Relaxed structures from a DFT study of interstitial H in amorphous In-Mg oxide (In:Mg = 5:1)

They can include metastable forms and reference structures, such as a clean host or a free molecule. Learned potentials proposed many of the starting structures, and made any amorphous part.

A periodic cell (HIn50Mg10O85, charge +1), relaxed in HSE06:
146
Lattice="12.4123 0 0 0 12.4123 0 0 0 12.4123" pbc="T T T"
In 11.436 2.352 0.113
Mg 2.146 5.287 0.143
O 5.515 10.086 0.173
O 7.095 0.273 0.344
O 5.043 2.76 0.545
Mg 9.361 7.91 0.793
In 3.582 10.994 0.802
O 6.885 4.8 0.937
In 10.152 11.4 0.923
In 2.989 2.209 1.031
O 3.735 5.894 1.144
O 12.398 11.333 1.066
O 9.544 5.87 1.253
In 5.67 6.614 1.345
O 0.845 1.873 1.406
O 7.514 7.794 1.619
In 8.893 3.641 1.702
In 0.059 9.239 1.679
O 2.149 9.639 1.668
In 11.595 5.651 1.779
O 10.345 9.39 1.774
O 11.025 3.471 1.856
O 1.207 4.879 2.014
O 8.059 10.721 2.012
In 6.339 9.549 2.093
In 7.657 0.319 2.403
O 2.977 0.357 2.396
O 7.456 2.348 2.402
In 5.756 3.576 2.429
O 9.831 0.345 2.488
In 0.944 0.055 2.561
O 4.648 10.658 2.57
O 12.203 7.426 2.675
O 3.594 3.404 2.831
Mg 8.198 6.239 2.835
O 4.917 7.987 2.861
In 2.906 5.61 2.96
In 0.399 3.242 3.147
O 6.127 5.582 3.322
In 3.22 9.077 3.328
In 9.065 9.371 3.437
O 8.712 4.531 3.723
O 12.346 1.383 4.007
O 9.276 7.408 3.954
O 0.249 11.022 3.985
In 4.283 12.089 3.955
O 11.679 4.918 4.073
O 2.171 7.355 4.088
O 6.999 9.345 4.2
In 10.827 12.211 4.233
H 4.865 5.472 4.334
O 6.472 12.348 4.263
Mg 5.986 7.694 4.532
In 12.402 6.808 4.641
O 5.782 3.092 4.674
O 3.959 5.384 4.779
O 3.184 10.502 4.873
O 9.523 10.75 4.89
In 3.661 3.103 4.951
O 1.519 3.338 5.163
In 10.118 4.067 5.205
In 7.197 4.489 5.315
O 3.918 1.055 5.351
In 6.62 1.444 5.745
O 7.02 6.528 5.702
In 7.408 10.694 5.735
O 8.371 2.665 5.8
In 1.35 10.739 5.81
In 3.003 7.096 6.036
In 9.082 7.321 6.005
O 11.26 7.862 6.019
In 0.25 1.758 6.112
O 10.985 0.239 6.219
O 4.853 8.102 6.152
O 1.085 6.22 6.49
O 9.328 5.373 6.635
O 11.022 2.949 6.66
O 8.629 9.17 6.696
O 7.917 0.03 6.863
O 1.434 0.192 6.868
O 2.153 8.894 6.87
Mg 10.257 10.348 6.871
O 3.566 3.171 7.09
In 9.489 1.372 7.19
In 1.824 4.352 7.221
O 12.237 10.296 7.225
In 3.465 0.947 7.385
In 5.83 6.525 7.463
In 0.261 8.189 7.481
In 4.279 9.618 7.526
O 5.65 1.339 7.607
O 6.589 4.468 7.555
O 3.796 5.938 7.594
O 6.252 10.43 7.554
O 0.814 2.673 8.077
O 3.402 11.367 8.179
In 8.531 4.823 8.488
O 7.506 7.183 8.515
Mg 7.828 9.304 8.454
In 5.195 3.168 8.624
In 0.214 11.932 8.586
Mg 6.617 12.257 8.568
O 9.119 2.797 8.83
O 10.918 0.711 8.852
In 11.26 2.965 8.937
O 9.752 10.117 8.912
O 4.258 8.19 9.167
O 1.727 4.884 9.271
O 3.606 1.744 9.414
O 10.675 5.048 9.477
O 12.373 7.821 9.466
In 3.411 6.22 9.646
O 8.085 0.154 9.965
O 4.816 4.766 9.978
In 1.816 2.625 10.124
Mg 9.884 11.874 10.06
O 1.355 0.396 10.212
In 0.138 5.835 10.206
In 3.348 12.036 10.168
O 6.98 9.326 10.279
O 12.378 10.536 10.258
O 5.481 11.926 10.298
O 6.464 2.575 10.426
Mg 8.379 2.051 10.533
O 7.901 5.174 10.522
In 10.69 9.104 10.515
In 7.468 7.262 10.61
O 12.247 2.96 10.743
In 4.945 8.99 10.936
In 1.315 8.849 10.954
O 2.054 6.826 11.138
O 3.008 10.067 11.215
O 9.444 7.489 11.277
In 7.307 11.095 11.403
In 6.059 4.309 11.536
In 9.818 5.231 11.496
O 9.394 10.521 11.621
Mg 0.177 11.989 11.591
In 5.551 1.155 11.695
O 5.667 7.086 11.658
O 10.833 0.454 11.845
O 2.437 3.491 11.901
O 9.382 3.16 12.046
O 11.864 5.469 12.104
O 12.087 8.581 12.141
O 3.572 0.402 12.192

A periodic cell (HIn50Mg10O85, charge +1), relaxed in r2SCAN:
146
Lattice="12.4123 0 0 0 12.4123 0 0 0 12.4123" pbc="T T T"
In 11.491 2.364 0.087
Mg 2.091 5.258 0.193
O 5.568 10.223 0.201
O 7.229 0.386 0.27
O 5.098 2.705 0.545
Mg 9.422 7.902 0.753
O 6.926 4.81 0.925
In 3.553 11.011 0.863
In 10.2 11.422 0.911
In 3.024 2.225 1.032
O 0.004 11.33 1.044
O 3.742 5.814 1.137
O 9.58 5.862 1.209
In 5.64 6.614 1.248
O 0.878 1.862 1.398
O 7.497 7.783 1.439
In 8.927 3.578 1.7
In 0.079 9.233 1.696
In 11.619 5.627 1.801
O 10.355 9.403 1.751
O 2.147 9.662 1.757
O 11.059 3.453 1.851
O 8.033 10.712 1.929
O 1.256 4.892 2.077
In 6.311 9.507 2.078
O 2.997 0.329 2.405
In 7.647 0.31 2.383
O 9.814 0.374 2.446
O 7.449 2.342 2.425
In 5.768 3.617 2.445
In 0.952 0.035 2.557
O 4.632 10.618 2.627
Mg 8.175 6.195 2.719
O 12.171 7.428 2.666
O 3.63 3.377 2.824
O 4.854 7.941 2.782
In 0.427 3.219 3.149
In 3.02 5.628 3.05
O 6.21 5.659 3.26
In 3.227 9.068 3.424
In 9.034 9.329 3.379
O 8.729 4.513 3.684
O 9.252 7.357 3.867
O 12.27 1.318 3.951
O 0.254 10.954 3.96
In 4.302 12.088 3.984
O 11.701 4.899 4.087
O 6.964 9.23 4.148
O 2.139 7.404 4.152
In 10.791 12.162 4.184
O 6.491 12.308 4.253
Mg 5.926 7.478 4.428
In 0.021 6.811 4.624
O 5.796 3.097 4.655
O 9.467 10.724 4.823
In 3.685 3.148 4.967
O 3.587 5.267 5.006
O 3.296 10.49 5.039
O 1.46 3.137 5.124
In 10.11 4.047 5.189
In 7.178 4.51 5.267
O 4.01 1.088 5.365
In 6.587 1.432 5.748
O 7.041 6.524 5.72
In 7.362 10.64 5.677
O 8.35 2.662 5.8
In 1.334 10.656 5.794
In 9.086 7.305 5.937
O 11.235 7.884 5.961
In 0.166 1.617 6.073
O 4.804 7.997 6.09
O 10.915 0.146 6.203
In 2.959 6.946 6.154
O 11.013 2.906 6.642
O 9.346 5.364 6.635
O 0.976 6.152 6.553
O 8.618 9.157 6.653
O 1.429 0.132 6.815
Mg 10.238 10.362 6.821
O 7.891 12.4 6.85
O 2.107 8.831 6.857
In 1.626 4.191 7.009
O 3.494 3.17 7.134
In 9.442 1.353 7.184
O 12.21 10.265 7.21
In 4.21 9.655 7.331
In 3.446 0.947 7.375
In 5.811 6.535 7.444
In 0.203 8.152 7.477
O 6.217 10.397 7.502
O 5.64 1.333 7.636
O 6.547 4.473 7.566
O 3.779 6.069 7.968
O 0.781 2.551 8.062
O 3.355 11.374 8.169
Mg 7.857 9.279 8.428
In 8.507 4.833 8.485
O 7.477 7.186 8.544
Mg 6.608 12.204 8.546
In 5.159 3.185 8.637
In 0.219 11.902 8.554
O 10.908 0.691 8.822
O 9.098 2.787 8.842
In 11.239 2.936 8.921
H 2.502 5.294 8.886
O 9.782 10.087 8.867
O 1.696 4.775 9.126
O 4.274 8.484 9.165
O 3.629 1.714 9.45
O 10.699 5.05 9.466
O 12.375 7.791 9.477
O 8.092 0.086 9.939
Mg 9.909 11.827 9.999
In 1.827 2.59 10.115
O 4.798 4.689 10.12
In 3.96 6.578 10.086
O 1.309 0.418 10.202
In 0.182 5.812 10.206
O 12.411 10.51 10.229
In 3.278 12.044 10.159
O 7.138 9.372 10.304
O 5.439 11.744 10.278
O 6.482 2.465 10.386
O 7.888 5.18 10.541
In 10.731 9.059 10.473
Mg 8.406 1.97 10.556
In 7.446 7.283 10.648
O 12.27 3.038 10.708
In 5.05 9.487 10.755
In 1.355 8.823 10.941
O 2.103 6.767 11.085
O 9.471 7.467 11.24
O 2.956 10.145 11.285
In 9.848 5.225 11.487
O 5.499 7.244 11.516
In 7.465 11.094 11.502
In 6.143 4.156 11.565
O 9.515 10.51 11.597
Mg 0.185 11.958 11.574
In 5.544 1.072 11.666
O 10.859 0.474 11.803
O 2.414 3.482 11.896
O 9.403 3.144 12.029
O 11.952 5.439 12.121
O 12.126 8.552 12.143
O 3.573 0.409 12.185

A periodic cell (HIn50Mg10O85, charge +1), relaxed in HSE06:
146
Lattice="12.4123 0 0 0 12.4123 0 0 0 12.4123" pbc="T T T"
In 11.488 2.356 0.091
Mg 2.129 5.245 0.189
O 5.553 10.201 0.212
O 7.194 0.344 0.296
O 5.087 2.698 0.537
Mg 9.395 7.891 0.761
O 6.886 4.817 0.896
In 3.549 11.004 0.862
In 10.216 11.41 0.921
In 3.018 2.209 1.03
O 0.009 11.317 1.058
O 3.742 5.838 1.161
O 9.575 5.849 1.211
In 5.644 6.615 1.258
O 0.876 1.862 1.414
O 7.486 7.781 1.465
In 8.936 3.602 1.695
In 0.083 9.209 1.664
O 10.356 9.388 1.747
O 11.06 3.459 1.835
In 11.627 5.624 1.777
O 2.146 9.651 1.757
O 8.026 10.707 1.958
O 1.252 4.88 2.074
In 6.309 9.515 2.092
O 2.985 0.314 2.397
In 7.657 0.313 2.391
O 7.465 2.351 2.389
In 5.766 3.602 2.417
O 9.814 0.328 2.469
In 0.947 0.038 2.564
O 4.629 10.622 2.622
Mg 8.184 6.206 2.741
O 12.181 7.412 2.652
O 3.64 3.368 2.813
O 4.879 7.948 2.798
In 3.006 5.609 3.052
In 0.408 3.219 3.152
O 6.229 5.628 3.26
In 3.23 9.06 3.41
In 9.035 9.346 3.38
O 8.746 4.516 3.692
O 9.238 7.383 3.88
O 12.264 1.326 3.956
O 0.263 10.993 3.991
In 4.293 12.084 3.979
O 11.696 4.898 4.092
O 2.152 7.394 4.142
O 6.97 9.255 4.169
In 10.806 12.151 4.203
O 6.484 12.333 4.253
Mg 5.949 7.505 4.442
O 5.787 3.075 4.64
In 0.041 6.799 4.609
O 9.481 10.715 4.838
In 3.678 3.139 4.955
O 3.582 5.256 4.994
O 3.271 10.489 5.002
O 1.454 3.139 5.126
In 10.106 4.082 5.219
In 7.153 4.508 5.204
O 3.956 1.081 5.349
O 7.053 6.503 5.713
In 7.384 10.646 5.693
In 6.598 1.442 5.751
O 8.334 2.693 5.815
In 1.347 10.672 5.807
In 9.099 7.314 5.941
O 11.265 7.855 5.954
In 0.164 1.626 6.074
In 2.976 6.945 6.143
O 4.814 7.998 6.105
O 10.913 0.163 6.206
O 1.009 6.148 6.537
O 11.001 2.902 6.635
O 9.379 5.399 6.673
O 8.634 9.153 6.671
O 7.893 0.008 6.846
O 1.413 0.138 6.841
O 2.119 8.832 6.847
Mg 10.246 10.357 6.842
In 1.635 4.191 7.008
O 3.494 3.172 7.121
In 9.448 1.365 7.174
O 12.219 10.263 7.211
In 3.445 0.945 7.364
In 5.821 6.513 7.428
In 4.225 9.64 7.364
In 0.223 8.152 7.459
O 6.227 10.401 7.501
O 5.632 1.34 7.621
O 6.542 4.466 7.571
O 3.801 6.092 7.966
O 0.767 2.575 8.058
O 3.389 11.381 8.158
Mg 7.846 9.283 8.434
In 8.494 4.804 8.466
O 7.431 7.215 8.544
Mg 6.6 12.213 8.546
In 5.142 3.185 8.626
In 0.201 11.902 8.562
O 10.903 0.69 8.825
O 9.108 2.786 8.835
In 11.244 2.94 8.928
H 2.479 5.303 8.908
O 9.78 10.088 8.885
O 1.677 4.785 9.124
O 4.233 8.511 9.203
O 3.604 1.714 9.425
O 10.725 5.037 9.478
O 12.392 7.801 9.457
O 8.086 0.095 9.951
Mg 9.902 11.832 10.003
In 1.815 2.574 10.12
O 4.792 4.686 10.111
In 3.972 6.583 10.076
O 1.315 0.4 10.2
In 0.184 5.837 10.205
O 12.403 10.512 10.225
In 3.284 12.045 10.151
O 7.13 9.377 10.316
O 5.437 11.749 10.287
O 6.47 2.459 10.393
Mg 8.399 1.986 10.539
O 7.9 5.182 10.511
In 10.73 9.07 10.484
In 7.444 7.281 10.632
O 12.266 2.99 10.715
In 5.052 9.489 10.772
In 1.367 8.827 10.915
O 2.116 6.769 11.072
O 9.458 7.476 11.247
O 2.945 10.156 11.284
In 6.133 4.154 11.545
In 9.846 5.223 11.47
O 5.512 7.227 11.508
In 7.467 11.096 11.494
O 9.512 10.523 11.608
Mg 0.186 11.947 11.577
In 5.548 1.065 11.681
O 10.872 0.468 11.835
O 2.411 3.464 11.896
O 9.4 3.153 12.028
O 11.929 5.455 12.102
O 12.146 8.558 12.116
O 3.582 0.399 12.183

A periodic cell (HIn50Mg10O85, charge +1), relaxed in r2SCAN:
146
Lattice="12.4123 0 0 0 12.4123 0 0 0 12.4123" pbc="T T T"
In 11.462 2.348 0.107
Mg 2.166 5.282 0.159
O 5.526 10.113 0.163
O 7.168 0.314 0.309
O 5.068 2.731 0.544
Mg 9.447 7.928 0.745
In 3.577 10.962 0.84
O 6.905 4.82 0.934
In 10.146 11.41 0.913
In 3.003 2.219 1.045
O 3.806 5.771 1.139
O 12.395 11.338 1.052
O 9.582 5.876 1.202
In 5.674 6.65 1.234
O 0.852 1.875 1.4
O 7.541 7.811 1.468
In 8.914 3.59 1.697
In 0.079 9.257 1.741
In 11.629 5.642 1.771
O 10.356 9.413 1.774
O 2.162 9.667 1.767
O 11.051 3.473 1.853
O 1.253 4.907 2.039
O 8.054 10.734 1.978
In 6.335 9.533 2.07
O 2.973 0.349 2.408
In 7.638 0.33 2.402
O 9.812 0.418 2.428
O 7.422 2.359 2.405
In 5.743 3.64 2.447
In 0.934 0.051 2.551
O 4.655 10.653 2.629
Mg 8.216 6.222 2.712
O 12.152 7.431 2.686
O 4.871 7.965 2.746
O 3.612 3.363 2.83
In 3 5.646 3.008
In 0.434 3.248 3.164
O 6.282 5.695 3.308
In 3.267 9.101 3.449
In 9.046 9.333 3.404
O 8.735 4.524 3.674
O 9.24 7.362 3.917
O 0.2 10.962 3.931
O 12.288 1.35 3.974
In 4.288 12.146 3.961
O 11.695 4.896 4.096
O 2.138 7.434 4.112
O 6.978 9.248 4.148
In 10.766 12.22 4.18
O 6.477 12.341 4.268
Mg 5.949 7.495 4.384
In 0.032 6.794 4.637
O 5.792 3.151 4.666
O 9.464 10.759 4.828
O 3.635 5.3 4.914
In 3.668 3.191 4.984
O 3.233 10.582 5.029
O 1.461 3.219 5.189
In 10.09 4.026 5.178
In 7.157 4.617 5.22
O 4 1.126 5.366
In 7.351 10.66 5.672
In 6.567 1.474 5.756
O 8.344 2.655 5.782
O 6.96 6.618 5.831
In 1.258 10.692 5.763
O 4.734 8.233 5.891
In 9.077 7.331 5.979
O 11.235 7.821 6
In 0.173 1.695 6.095
In 3.022 6.958 6.062
O 10.908 0.175 6.205
O 9.216 5.336 6.575
O 1.06 6.197 6.566
O 10.99 2.93 6.669
O 8.632 9.2 6.675
O 1.388 0.159 6.812
O 2.102 8.848 6.825
Mg 10.23 10.46 6.827
O 7.876 12.388 6.873
In 9.419 1.366 7.185
O 3.528 3.164 7.161
In 1.715 4.265 7.162
In 4.099 9.79 7.228
O 12.195 10.274 7.22
In 3.389 0.961 7.363
O 6.52 4.295 7.538
H 5.76 4.918 7.499
In 5.846 7.295 7.503
In 0.218 8.158 7.487
O 6.182 10.327 7.482
O 5.607 1.261 7.634
O 4.179 5.995 7.619
O 0.782 2.599 8.097
O 3.283 11.405 8.188
In 8.529 4.887 8.495
O 7.649 7.207 8.548
Mg 7.984 9.346 8.491
In 0.221 11.912 8.581
Mg 6.589 12.179 8.555
In 5.138 3.015 8.743
O 10.898 0.704 8.832
O 9.059 2.812 8.829
In 11.215 2.936 8.933
O 9.81 10.143 8.894
O 4.396 8.296 8.97
O 1.814 4.876 9.203
O 10.669 5.053 9.436
O 3.581 1.681 9.465
O 12.367 7.784 9.488
In 3.54 6.211 9.618
O 8.078 0.104 9.94
O 4.792 4.645 10.042
In 1.803 2.632 10.121
Mg 9.896 11.864 10.053
O 1.315 0.413 10.225
In 0.194 5.766 10.168
In 3.302 12.017 10.188
O 7.055 9.344 10.259
O 0.006 10.506 10.254
O 5.451 11.817 10.292
O 6.471 2.488 10.44
Mg 8.384 1.999 10.545
O 7.884 5.167 10.531
In 10.738 9.08 10.496
O 12.232 3.03 10.73
In 7.476 7.271 10.665
In 4.975 9.138 10.797
In 1.328 8.797 10.975
O 2.135 6.803 11.094
O 9.487 7.473 11.237
O 3.009 10.044 11.214
In 7.351 11.077 11.441
In 9.851 5.224 11.482
O 5.571 7.151 11.532
In 6.076 4.228 11.565
O 9.434 10.489 11.608
Mg 0.175 11.966 11.59
In 5.532 1.086 11.711
O 10.83 0.454 11.802
O 2.421 3.484 11.903
O 9.393 3.144 12.03
O 11.922 5.474 12.086
O 3.556 0.374 12.211
O 12.104 8.569 12.186

A periodic cell (HIn50Mg10O85, charge +1), relaxed in HSE06:
146
Lattice="12.4123 0 0 0 12.4123 0 0 0 12.4123" pbc="T T T"
In 11.455 2.34 0.111
Mg 2.198 5.27 0.149
O 5.508 10.088 0.162
O 7.123 0.276 0.335
O 5.051 2.73 0.535
Mg 9.422 7.921 0.761
In 3.58 10.953 0.823
O 6.876 4.812 0.919
In 10.153 11.399 0.92
In 2.993 2.208 1.046
O 12.395 11.329 1.066
O 3.796 5.811 1.156
O 9.579 5.867 1.209
In 5.685 6.644 1.267
O 0.845 1.876 1.414
O 7.54 7.815 1.511
In 8.915 3.616 1.696
In 11.638 5.639 1.747
In 0.08 9.237 1.704
O 2.161 9.661 1.744
O 11.046 3.479 1.839
O 10.357 9.402 1.772
O 1.247 4.891 2.038
O 8.044 10.729 1.999
In 6.329 9.543 2.08
O 2.961 0.35 2.408
In 7.643 0.33 2.406
O 7.438 2.365 2.38
In 5.744 3.62 2.427
O 9.809 0.371 2.452
In 0.93 0.055 2.557
O 4.649 10.664 2.612
Mg 8.228 6.236 2.743
O 12.169 7.418 2.665
O 3.626 3.36 2.818
O 4.891 7.983 2.765
In 2.984 5.627 3.005
In 0.408 3.245 3.167
O 6.289 5.687 3.301
In 3.259 9.1 3.42
In 9.039 9.348 3.402
O 8.742 4.53 3.69
O 9.235 7.39 3.935
O 12.277 1.355 3.977
O 0.22 10.999 3.965
In 4.278 12.14 3.956
O 11.691 4.897 4.102
O 2.148 7.432 4.101
O 6.981 9.275 4.168
In 10.783 12.202 4.196
O 6.468 12.366 4.263
Mg 5.972 7.518 4.397
In 0.043 6.788 4.621
O 5.783 3.14 4.655
O 9.478 10.746 4.839
O 3.61 5.287 4.901
In 3.659 3.182 4.973
O 3.221 10.566 4.992
O 1.452 3.211 5.187
In 10.088 4.062 5.207
In 7.138 4.608 5.186
O 3.958 1.119 5.35
In 7.371 10.669 5.688
In 6.575 1.484 5.753
O 8.327 2.691 5.799
O 6.973 6.59 5.827
In 1.284 10.707 5.78
O 4.755 8.223 5.929
In 3.033 6.96 6.041
In 9.092 7.342 5.986
O 11.265 7.807 5.991
In 0.17 1.695 6.093
O 10.902 0.185 6.208
O 1.085 6.194 6.546
O 9.266 5.375 6.618
O 10.981 2.922 6.659
O 8.644 9.198 6.691
O 1.379 0.165 6.836
O 2.123 8.848 6.832
Mg 10.242 10.452 6.843
O 7.876 0.004 6.861
O 3.518 3.162 7.148
In 9.423 1.379 7.173
In 1.713 4.261 7.153
O 12.211 10.275 7.22
In 4.127 9.765 7.274
In 3.391 0.96 7.35
H 5.757 4.902 7.502
In 5.849 7.249 7.502
In 0.239 8.159 7.468
O 6.199 10.351 7.486
O 5.601 1.277 7.616
O 6.516 4.29 7.555
O 4.169 5.993 7.606
O 0.765 2.617 8.096
O 3.324 11.409 8.174
In 8.534 4.873 8.489
Mg 7.963 9.359 8.494
O 7.625 7.223 8.551
In 0.205 11.913 8.589
Mg 6.584 12.203 8.552
In 5.121 3.011 8.742
O 10.896 0.703 8.835
O 9.071 2.814 8.822
In 11.219 2.932 8.938
O 9.8 10.145 8.91
O 4.413 8.269 8.989
O 1.786 4.882 9.191
O 3.558 1.685 9.441
O 10.682 5.039 9.45
O 12.381 7.792 9.464
In 3.51 6.186 9.585
O 8.075 0.121 9.95
O 4.781 4.648 10.034
In 1.787 2.613 10.123
Mg 9.887 11.874 10.06
O 1.325 0.389 10.222
In 0.187 5.786 10.162
In 3.318 12.016 10.178
O 7.039 9.348 10.27
O 12.408 10.508 10.251
O 5.458 11.866 10.296
O 6.459 2.501 10.445
Mg 8.374 2.021 10.529
O 7.898 5.176 10.512
In 10.731 9.097 10.507
O 12.226 2.988 10.736
In 7.49 7.277 10.653
In 4.974 9.078 10.829
In 1.334 8.798 10.944
O 2.142 6.803 11.073
O 3.017 10.027 11.185
O 9.483 7.486 11.251
In 7.336 11.087 11.425
In 6.068 4.242 11.55
In 9.849 5.221 11.476
O 5.624 7.137 11.569
O 9.423 10.507 11.616
Mg 0.174 11.957 11.594
In 5.533 1.094 11.724
O 10.84 0.449 11.829
O 2.416 3.466 11.9
O 9.389 3.154 12.033
O 11.904 5.486 12.067
O 3.558 0.359 12.208
O 12.123 8.578 12.157

A periodic cell (HIn50Mg10O85, charge -1), relaxed in r2SCAN:
146
Lattice="12.4123 0 0 0 12.4123 0 0 0 12.4123" pbc="T T T"
O 5.536 10.139 0.115
O 7.127 0.403 0.202
In 11.585 2.428 0.187
Mg 2.179 5.263 0.225
O 5.012 2.795 0.483
Mg 9.541 8.009 0.715
In 3.236 10.883 0.743
O 1.007 11.257 0.835
O 6.851 4.944 0.905
In 9.916 11.534 0.981
In 3.003 2.188 1.087
O 3.863 5.742 1.171
O 9.641 6.043 1.186
In 5.693 6.74 1.284
O 2.296 9.017 1.398
O 0.867 1.932 1.51
O 7.593 7.944 1.543
In 0.19 9.296 1.741
O 10.406 9.58 1.75
In 11.607 5.675 1.832
In 9.02 3.089 1.927
O 11.091 3.493 1.956
O 8.006 10.835 1.953
O 1.247 4.99 2.079
In 6.222 9.595 2.058
In 7.314 0.374 2.317
O 9.427 0.865 2.403
O 7.159 2.402 2.419
In 5.643 3.803 2.372
O 4.443 10.69 2.489
In 0.926 0.036 2.6
O 2.95 0.534 2.567
Mg 8.259 6.146 2.641
H 11.469 11.703 2.623
O 12.072 7.513 2.708
O 3.567 3.434 2.835
O 4.822 7.998 2.834
In 3.001 5.745 3.026
In 0.508 3.292 3.229
O 6.305 5.726 3.305
In 8.995 9.303 3.326
In 3.081 9.169 3.362
O 8.787 4.441 3.64
O 1.17 10.514 3.74
O 9.251 7.348 3.896
O 12.285 1.355 4.029
In 4.236 12.098 3.99
In 10.491 0.111 4.079
O 11.719 4.964 4.133
O 2.087 7.458 4.143
O 6.936 9.315 4.107
O 6.407 12.328 4.232
Mg 5.967 7.523 4.433
O 5.753 3.179 4.679
In 12.396 6.893 4.658
O 9.471 10.809 4.685
O 3.631 5.331 4.922
In 3.65 3.197 4.972
O 1.472 3.254 5.215
In 10.133 4.093 5.223
In 7.17 4.566 5.191
O 3.583 10.447 5.19
O 4.056 1.128 5.39
In 7.376 10.703 5.628
In 6.527 1.498 5.713
O 8.345 2.692 5.761
O 7.079 6.552 5.755
In 1.55 10.647 5.842
In 2.986 7.013 6.047
In 9.09 7.332 5.969
O 11.229 8.01 6.01
O 10.867 0.179 6.12
In 0.213 1.701 6.124
O 4.875 7.985 6.109
O 0.978 6.245 6.577
O 8.643 9.231 6.571
O 10.984 2.897 6.673
O 9.454 5.416 6.677
Mg 10.329 10.349 6.655
O 7.86 0.051 6.771
O 1.457 0.164 6.805
O 2.177 8.838 6.923
In 9.421 1.377 7.181
O 3.539 3.145 7.154
In 1.819 4.371 7.229
O 12.292 10.307 7.164
In 4.307 9.646 7.32
In 3.477 0.965 7.397
In 5.811 6.557 7.496
In 0.248 8.176 7.522
O 6.281 10.42 7.491
O 5.666 1.365 7.641
O 6.594 4.507 7.579
O 3.748 5.875 7.653
O 0.807 2.647 8.074
O 3.403 11.362 8.138
Mg 7.872 9.288 8.365
In 8.542 4.869 8.497
O 7.593 7.172 8.498
Mg 6.607 12.238 8.505
In 5.209 3.209 8.627
In 0.241 11.885 8.564
O 10.912 0.657 8.822
O 9.098 2.79 8.846
O 9.789 10.061 8.808
In 11.244 2.943 8.934
O 4.397 8.148 9.048
O 1.708 4.85 9.314
O 3.661 1.736 9.494
O 10.651 5.003 9.549
O 12.374 7.801 9.523
In 3.404 6.252 9.675
O 8.087 0.151 9.874
Mg 9.828 11.765 9.884
O 4.778 4.768 10.015
O 1.371 0.382 10.138
In 1.842 2.638 10.116
In 3.343 11.999 10.143
O 7.032 9.351 10.197
O 5.478 11.897 10.236
In 0.114 5.799 10.259
O 12.371 10.519 10.266
O 6.47 2.595 10.405
In 10.711 9.103 10.472
Mg 8.351 2.023 10.563
O 7.906 5.174 10.557
In 7.5 7.288 10.607
O 12.246 2.833 10.722
In 4.977 9.056 10.829
In 1.303 8.8 11.125
O 3.014 10.016 11.092
O 2.047 6.786 11.202
O 9.484 7.518 11.213
In 7.273 11.109 11.368
In 5.449 1.182 11.607
In 6.046 4.323 11.553
In 9.774 5.161 11.62
O 5.647 7.154 11.595
O 9.396 10.614 11.566
Mg 0.285 11.973 11.587
O 2.359 3.459 11.954
O 3.546 0.354 12.21
O 11.057 0.412 12.202
O 9.404 3.056 12.157
O 11.896 5.297 12.152
O 11.994 8.571 12.22
